We ran PBEsol on neutral La_Mg in Mg2LaCo9 intermetallic (space group C2/m) (36-atom cell, from the pure elements) and found that its formation energy E_f is -0.01 eV.

When neutral Bi_i in NaGeBiTe3 (space group P3m1) (24-atom cell, from the pure elements) is calculated with LDA (remark: doubtful: it includes the strain energy of another functional's geometry), the formation energy E_f is 2.20 eV.

We ran PBEsol on a neutral K vacancy (site 1 of 2) in K3ZrTa2O9 (space group P-3m1) (45-atom cell, from the pure elements) and found that its formation energy E_f is 4.69 eV.

When neutral S_Se (site 2 of 3) in ordered GeS0.25Se0.75 (space group P21/m) (32-atom cell, from the pure elements) is calculated with rMS-RPBEl (remark: doubtful: it includes the strain energy of another functional's geometry), the formation energy E_f is -0.06 eV.

When neutral v_Se (site 2 of 3) in WMo2S3Se3 (space group P3m1) (36-atom cell, from the pure elements) is calculated with HSE06+D3(BJ) (remark: doubtful: it includes the strain energy of another functional's geometry), the formation energy E_f is 3.55 eV.

We ran r²SCAN on neutral Pt_Ti (10-fold site) in titanium platinum nickel silicide Ti2PtNiSi2 (space group R3m) (24-atom cell, from the pure elements) and found that its formation energy E_f is 3.78 eV.

When a neutral O vacancy (3-fold site) in Cs2ZrO3 (space group Cmcm) (36-atom cell, from the pure elements) is calculated with r²SCAN, the formation energy E_f is 5.97 eV.

When neutral Ir_Mg in MgIrRhAl intermetallic (space group F-43m) (32-atom cell, from the pure elements) is calculated with HSE06 (remark: doubtful: it includes the strain energy of another functional's geometry), the formation energy E_f is 2.08 eV.

When neutral v_Pt (12-fold site) in calcium platinum phosphide CaPt3P (space group C2/m) (30-atom cell, from the pure elements) is calculated with PBEsol, the formation energy E_f is 1.45 eV.

We ran r²SCAN on neutral v_Rh (5-fold site) in rhodium germanide Rh5Ge7 (space group I4mm) (36-atom cell, Ge-rich) and found that its formation energy E_f is 2.23 eV.

When neutral v_Al (site 3 of 3) in TiRh6Al5 intermetallic (space group Cmmm) (36-atom cell, from the pure elements) is calculated with PBEsol, the formation energy E_f is 2.13 eV.

We ran AM05 on neutral v_Te (site 1 of 2) in La6AsP2Te3 (space group P-1) (36-atom cell, from the pure elements) (remark: doubtful: it includes the strain energy of another functional's geometry) and found that its formation energy E_f is 4.11 eV.